First-principles data

ordered In0.75Ga0.25P (No. 215) was studied in revPBE+D3(BJ), where its energy relative to the Amm2 order equals -8.058 meV/atom.
WMoS3O (No. 74) was studied in TPSS (remark: doubtful: it includes the strain energy of another functional's geometry), where its energy relative to the Amm2 order equals 62.20 meV/atom.
BAl3As4 (Amm2) (Pm order) was studied in PW91 (remark: doubtful: it includes the strain energy of another functional's geometry), where its energy relative to the Amm2 order equals -0.006 meV/atom.
ordered Sr0.5Ba0.5ZrO3 (No. 123) was studied in PET-OMat-S (machine-learned potential), where its energy relative to the Amm2 order equals 2.126 meV/atom.
Within LDA, TaNb2N3 (Cmcm) (Cmcm order with 44% unlike pairs) (remark: doubtful: it includes the strain energy of another functional's geometry) is found to have an energy relative to the Amm2 order of -0.373 meV/atom.